DFT results

| formula | symmetry | system | theory | remark | surface energy [J/m²] |
|---|---|---|---|---|---|
| ordered InAs₀.₅Sb₀.₅ | I-42d, tetragonal | (110) surface plane, d_slab = 8.9 Å | DFT (r2SCAN) | - | 0.49 |
| La₂Rh₂In | P4/mbm, tetragonal | (100) surface plane, d_slab = 3.8 Å | hybrid DFT (HSE06) | doubtful: it includes the strain energy of another functional's geometry | 0.96 |
| ordered Ga₀.₇₅Al₀.₂₅P₀.₇₅Sb₀.₂₅ | R3m, rhombohedral | (11-20) surface plane, d_slab = 6.0 Å | MACE-MPA-0 (machine-learned potential) | - | 0.59 |
| ordered In₀.₂₅Al₀.₇₅As | P3m1, trigonal | (11-20) surface plane, d_slab = 6.1 Å | DFT (PBEsol) | - | 0.69 |
| ordered InP₀.₂₅As₀.₂₅Sb₀.₅ | P3m1, trigonal | (11-20) surface plane, d_slab = 8.8 Å | DFT (r2SCAN) | - | 0.39 |
| ordered Cd₀.₄Zn₀.₆S₀.₂Se₀.₈ | C2, monoclinic | (100) surface plane, d_slab = 4.6 Å | hybrid DFT (HSE06) | - | 0.59 |
| W₃Ag | Immm, orthorhombic | (010) surface plane, d_slab = 4.4 Å | DFT (PBEsol) | - | 2.44 |
| PtAg₂ | P-3m1, trigonal | (10-11) surface plane, d_slab = 11.4 Å | PET-MAD-S 1.6 (machine-learned potential) | - | 1.43 |
| TaTi₂O₆ | P4₂/mnm, tetragonal | (001) surface plane, d_slab = 8.9 Å | hybrid DFT (HSE06) | doubtful: it includes the strain energy of another functional's geometry | 1.09 |
| Pd2AgSn4 | R-3m | (10-11) surface, 7.5 Å film | DFT (r2SCAN) | - | 0.66 |
| ZnGa₄As₄S | R3m, rhombohedral | (11-20) surface plane, d_slab = 7.9 Å | DFT (r2SCAN) | - | 0.66 |
| Mg5In4Al | P4/mmm | (110) surface, 9.0 Å film | hybrid DFT (HSE06) | doubtful: it includes the strain energy of another functional's geometry | 0.65 |
| Cu₃Nb₂O₈ | P-1, triclinic | (010) surface plane, d_slab = 14.4 Å | hybrid DFT (HSE06) | not the ground state; doubtful: it includes the strain energy of another functional's geometry | 2.49 |
| Ti₃Mo | Imma, orthorhombic | (110) surface plane, d_slab = 6.8 Å | EAM (force field) | doubtful | 1.52 |
| FePd₈ | I4/mmm, tetragonal | (100) surface plane, d_slab = 8.2 Å | hybrid DFT (HSE06) | doubtful: it includes the strain energy of another functional's geometry | 1.60 |
| PtAl4Ge | P4/mmm | (101) surface, 3.4 Å film | PET-MAD-S 1.6 (machine-learned potential) | - | 1.11 |